NbPd in #123, (101)-oriented surface, slab thickness = 13.8 Å by SCAN+rVV10 → E_surf 2.38 J/m^2
Cu7GaAl4 in P-1, (001) surface, 19.0 Å film by PBEsol → E_surf 1.20 J/m^2
ScHfAg4 in #123, (101)-oriented surface, slab thickness = 13.0 Å by MS1 (remark: doubtful: it includes the strain energy of another functional's geometry) → E_surf 1.78 J/m^2
YMn2Ge2 in #139, (100)-oriented surface, slab thickness = 3.9 Å by PBEsol → E_surf 1.87 J/m^2
Ni2In3 in #164, (11-20)-oriented surface, slab thickness = 6.5 Å by AM05 (remark: doubtful: it includes the strain energy of another functional's geometry) → E_surf 1.23 J/m^2
CoPtNi2Al2 in P4mm, (110) surface, 8.0 Å film by SOGGA (remark: doubtful: it includes the strain energy of another functional's geometry) → E_surf 2.11 J/m^2
Ga2AlSb3 in #186, (10-10)-oriented surface, slab thickness = 7.5 Å by PET-MAD-S 1.6 (machine-learned potential) → E_surf 0.52 J/m^2
Sr2SiO4 in Fddd, (001) surface, 12.9 Å film by PBEsol → E_surf 0.74 J/m^2
magnesium ditelluride in #58, (010)-oriented surface, slab thickness = 17.6 Å by r2SCAN → E_surf 0.33 J/m^2
ordered HgSe0.5Te0.5 in #115, (100)-oriented surface, slab thickness = 20.2 Å by r2SCAN → E_surf 0.16 J/m^2
Na2TlPO4 in #121, (100)-oriented surface, slab thickness = 14.1 Å by PBEsol → E_surf 0.52 J/m^2
HfTiN in #156, (11-20)-oriented surface, slab thickness = 9.3 Å by SOGGA (remark: doubtful: it includes the strain energy of another functional's geometry) → E_surf 2.53 J/m^2